Within ωB97M-V//ωB97X-D3(BJ), the product complex for the gas-phase ligand-exchange reaction TaH2(CH3O)3 + AlH3 → TaH3(CH3O)2 + AlH2(CH3O) (singlet) (remark: not checked against measurements) is found to have a relative enthalpy at 298 K (vs. separated reactants) of -177.5 kJ/mol. Within PW6B95-D3(BJ)//ωB97X-D3(BJ), the reactant complex of the gas-phase ligand exchange InF3 + SiH(CH3)3 → InHF2 + SiF(CH3)3 (singlet) (remark: not checked against measurements) is found to have a relative enthalpy at 298 K (vs. separated reactants) of -68.8 kJ/mol. an intermediate of the gas-phase protolysis GeCl(NH2)3 + NH3 → Ge(NH2)4 + HCl (singlet, whose only reacting bonds are the old H-N and the new Ge-N) was studied in PW6B95-D3(BJ)//ωB97X-D3(BJ) (remark: not checked against measurements), where its relative enthalpy at 298 K (vs. separated reactants) equals 19.7 kJ/mol. Within PW6B95-D3(BJ)//ωB97X-D3(BJ), the product complex of the gas-phase ligand exchange AlHF2 + SiH4 → AlH2F + SiH3F (singlet) (remark: not checked against measurements) is found to have a relative enthalpy at 298 K (vs. separated reactants) of 7.9 kJ/mol. Within ωB97M-V//ωB97X-D3(BJ), the encounter complex in the gas-phase protolytic reaction of BBr3 with CH3C(O)OH yielding BBr2OC(CH3)(O) and HBr (singlet) (remark: not checked against measurements) is found to have a relative enthalpy at 298 K (vs. separated reactants) of -68.1 kJ/mol. the reactant complex of the gas-phase protolysis MoH2(EtCp)2 + CH3OH → MoH(CH3O)(EtCp)2 + H2 (singlet) was studied in PBE0-D3(BJ)//ωB97X-D3(BJ) (remark: not checked against measurements), where its relative enthalpy at 298 K (vs. separated reactants) equals -31.2 kJ/mol. an intermediate of the gas-phase insertion NbF5 + SiHCl → Nb(SiHClF)F4 (singlet, with both the old and the new bonds, off the path) was studied in r2SCAN-D4//ωB97X-D3(BJ) (remark: not checked against measurements), where its relative enthalpy at 298 K (vs. separated reactants) equals -92.7 kJ/mol. Within PW6B95-D3(BJ)//ωB97X-D3(BJ), an intermediate of the gas-phase ligand exchange Sc(Me-amd)Cp2 + AlCl3 → Sc(Me-amd)CpCl + AlCpCl2 (singlet, with both the old and the new bonds; Me-amd: N,N'-dimethylacetamidinate) (remark: not checked against measurements) is found to have a relative enthalpy at 298 K (vs. separated reactants) of -89.4 kJ/mol. Within PW6B95-D3(BJ)//ωB97X-D3(BJ), the post-reactive complex in the gas-phase reaction of Rh(CH2CHCH2)3 with HBr to give Rh(CH2CHCH2)2Br and CH3CHCH2 (singlet) (remark: not checked against measurements) is found to have a relative enthalpy at 298 K (vs. separated reactants) of -124.7 kJ/mol. Within r2SCAN-D4//ωB97X-D3(BJ), the encounter complex in the gas-phase protolytic reaction of ScBr3 with H2O2 yielding Sc(OOH)Br2 and HBr (singlet) (remark: not checked against measurements) is found to have a relative enthalpy at 298 K (vs. separated reactants) of -116.2 kJ/mol. Within PW6B95-D3(BJ)//ωB97X-D3(BJ), the reactant complex of the gas-phase protolysis Pt(MeCp)(CH3)Cl2 + HCl → Pt(MeCp)Cl3 + CH4 (singlet) (remark: not checked against measurements) is found to have a relative enthalpy at 298 K (vs. separated reactants) of -33.2 kJ/mol. Within r2SCAN-D4//ωB97X-D3(BJ), an intermediate minimum on the potential energy surface for the gas-phase ligand exchange CoCl2 + Zn(C2H5)2 → Co(C2H5)Cl + Zn(C2H5)Cl (quartet, with both the old and the new bonds) (remark: not checked against measurements) is found to have a relative enthalpy at 298 K (vs. separated reactants) of -101.0 kJ/mol.